Cu3 Nb1 S2 Te2 (Cmm2), iodine-on-tellurium substitution (I_Te), 1-in-8 replacement; r2SCAN; lattice parameter a 8.001 Å; cell parameter along the b axis 8.306 Å; c lattice constant 5.677 Å; mean dopant-site bond length (CN = 4) 2.809 Å; volumetric strain based on volume per atom 0.424 %